Simulation summary

Calculations on an O atom (bonded to 3 In and 1 Zn at 2.05 to 2.30 Å) in amorphous indium zinc oxide with an atomic In:Zn ratio of 5:1 (quenched, defect-free, sample ID 1) with HSE06 on r²SCAN geometries (remark: such values missed their lab check; a learned potential made the glass) yield a NQCC C_Q for ¹⁷O of 3.02 MHz.

With LAK on r²SCAN geometries, we obtain for an O atom (bonded to 1 In and 2 Ga; to 1 In and 3 Ga without the defect; 3.32 Å from the defect) at an O vacancy (charge +2; the missing O was bonded to 2 Ga and 1 Zn; nearest metals Ga at 1.8 Å, Zn at 2.0 Å, Ga at 2.1 Å, Ga at 3.3 Å and Ga at 3.7 Å) in low-density a-InGaZnO4 (ρ = 5.53 g/cm³) (remark: such values missed their lab check; a learned potential made the glass) a NQCC C_Q for ¹⁷O of 5.25 MHz.

Calculations on an O atom (bonded to 2 Ga and 1 Zn; 3.45 Å from the defect) at an O vacancy (charge +2; the missing O was bonded to 3 Ga; nearest metals Ga at 2.3 Å, Ga at 2.6 Å, Ga at 2.8 Å, Ga at 2.8 Å and Zn at 2.9 Å) in amorphous indium gallium zinc oxide with an atomic ratio of In:Ga:Zn = 1:3:2 with r²SCAN (remark: such values missed their lab check; a learned potential made the glass) yield a NQCC C_Q for ¹⁷O of 4.56 MHz and a η (EFG) of 0.61.

With LAK on r²SCAN geometries, we obtain for an O atom (bonded to 1 In and 3 Zn at 1.97 to 2.20 Å) in amorphous indium gallium zinc oxide with an atomic ratio of In:Ga:Zn = 1:1:4 (quenched, defect-free, sample ID 1) (remark: such values missed their lab check; a learned potential made the glass) a NQCC C_Q for ¹⁷O of 3.12 MHz.

With LAK on r²SCAN geometries, we obtain for an O atom (bonded to 2 In, 1 Ga and 1 Zn at 1.83 to 2.49 Å) in amorphous In-Ga-Zn oxide (In:Ga:Zn = 3:1:2) (defect-free, quenched sample 3) (remark: such values missed their lab check; a learned potential made the glass) a NQCC C_Q for ¹⁷O of 3.33 MHz.

With LAK on r²SCAN geometries, we obtain for an O atom (bonded to 3 Ga and 1 Zn; 2.74 Å from the defect) at interstitial H (charge +1; as a hydroxyl; nearest metals Zn at 2.2 Å, Zn at 2.4 Å, Zn at 2.5 Å, Ga at 2.7 Å and Zn at 2.9 Å) in amorphous gallium zinc oxide with an atomic Ga:Zn ratio of 2:1 (remark: such values missed their lab check; a learned potential made the glass) a NQCC C_Q for ¹⁷O of -1.89 MHz.

With r²SCAN, we obtain for an O atom (bonded to 3 Ga; 2.28 Å from the defect) at interstitial H (charge -1; as H on metal; nearest metals Ga at 1.6 Å, Ga at 2.4 Å, Ga at 2.6 Å, Ga at 2.9 Å and Ga at 2.9 Å) in amorphous Ga2O3 (remark: such values missed their lab check; a learned potential made the glass; the structure isn't a minimum in HSE06; usually not the lowest form at this charge) a NQCC C_Q for ¹⁷O of 5.57 MHz and a η (EFG) of 0.55.

Calculations on an O atom (bonded to 3 In and 1 Ga; 3.97 Å from the defect) at interstitial H (charge +1; as a hydroxyl; nearest metals Ga at 2.4 Å, In at 2.4 Å, In at 2.7 Å, Zn at 2.8 Å and Zn at 3.0 Å) in amorphous indium gallium zinc oxide with an atomic ratio of In:Ga:Zn = 2:1:2 with LAK on r²SCAN geometries (remark: such values missed their lab check; a learned potential made the glass) yield a NQCC C_Q for ¹⁷O of -1.09 MHz.